| crystal | space group | theory | result |
|---|---|---|---|
| Ho(C2O4)F·4H2O | C2/c | r²SCAN+rVV10 | me* at 2° from the (100) plane normal 19 m0; electron effective mass along the b axis 25 m0; me* (2° from [001]) 44 m0 |
| Ca2SiO3Cl2 | #87 | r2SCAN meta-GGA | me* (∥ ab) 0.52 m0; electron effective mass along [001] 0.48 m0 |
| NiNaIO6 | #149 | r2SCAN meta-GGA | me* (∥ ab) 4.0 m0; electron effective mass along [001] 5.6 m0 |
| phase II Na2SO4 | - | r2SCAN meta-GGA | electron effective mass along [001] 0.52 m0; electron m* (∥ a) 0.53 m0; electron effective mass along the b axis 0.55 m0 |
| BaAsSe2 | #5 | r²SCAN+rVV10 | effective mass mn* for electrons 3° away from the a axis 0.26 m0; electron effective mass along the b axis 0.37 m0; electron effective mass at 3° from c* 1.5 m0 |
| SnHfNiS3 | #63 | r²SCAN+rVV10 | electron m* (∥ a) 0.25 m0; electron effective mass along [001] 0.82 m0; electron effective mass along the b axis 16 m0 |
| C6H8N2O6 | #15 | r²SCAN+rVV10 | electron effective mass along the b axis 3.8 m0; me* at 5° from the (100) plane normal 6.3 m0; me* (5° from [001]) 7.1 m0 |
| AlLu3O6 | #36 | r2SCAN meta-GGA | electron m* (∥ a) 0.39 m0; electron effective mass along the b axis 0.43 m0; electron effective mass along [001] 0.46 m0 |
| IrBr2Cl6 | #15 | r²SCAN+rVV10 | electron effective mass along the b axis 23 m0; electron effective mass at 2° from c* 44 m0 |
| Ti2ON2 | #1 | r2SCAN meta-GGA | electron effective mass me* at 21° to [101] 0.84 m0; effective mass of electrons at an angle of 15° to the crystallographic b axis 0.99 m0; electron effective mass me* at 7° to [10−1] 1.0 m0 |
| GaAg5Br8 | #119 | r²SCAN+rVV10 | me* (∥ ab) 0.43 m0; electron effective mass along [001] 0.42 m0 |
| CsCoRhSe3 | P21/m | r²SCAN+rVV10 | electron effective mass along [001] 1.6 m0; electron effective mass along the b axis 12 m0 |
| SmCsS2 | #194 | r²SCAN+rVV10 | me* (∥ ab) 0.49 m0; electron effective mass along [001] 0.58 m0 |
| AlCoBi2O6 | #146 | r²SCAN+U | me* (∥ ab) 1.1 m0; electron effective mass along [001] 1.1 m0 |
| AgLiBr2 | #156 | r²SCAN+rVV10 | me* (∥ ab) 0.34 m0; electron effective mass along [001] 0.32 m0 |
| PtMnLi4O6 | #5 | r²SCAN+U | electron effective mass me* at 7° to [101] 1.0 m0; electron effective mass along the b axis 2.0 m0; electron effective mass me* at 7° to [10−1] 9.2 m0 |